compound, case, method, remark, "infrared intensity (per cell, summed over both in-plane directions) [km/mol]"
amorphous SiO₂ slab bearing 4.1 OH per square nanometer of surface, "band of the Hf-N stretch of N bonded to two C and Hf (mixed with the rock of CH3 bonded to N; symmetric N-C stretch of CH3 bonded to N; one mode per cell) at the reacting site before the step O-H* + (O)2Hf(C5H5)(NMe2)* → (O)3Hf(C5H5)* + HNMe2 (earlier: HfCp(NMe2)3 binds at O-H and loses NMe2 as HNMe2, then the grafted group loses NMe2 as HNMe2 to another O-H), 1.5 nm² cell", DFT (PBEsol), "not checked against measurements; one small patch, and a learned potential made the glass; rough, from few k-points", 43